Calculated properties

When an isolated sheet of MoTe4Br (+2% in-plane uniaxial strain perpendicular to the shortest lattice vector) is calculated with PBEsol, the transverse strain in the plane is -0.037 %.
When an isolated sheet of As2Se3 (uniaxially strained by +2.4% along a shortest lattice vector) is calculated with LDA, the transverse strain in the plane is -1.115 %.
When an isolated sheet of MnCdCl4 (+2% in-plane uniaxial strain perpendicular to the shortest lattice vector) is calculated with PBEsol, the transverse strain in the plane is -0.607 %.
When an isolated sheet of MoTe2 (uniaxially strained by +3% along a shortest lattice vector) is calculated with PBE, the transverse strain in the plane is -0.792 %.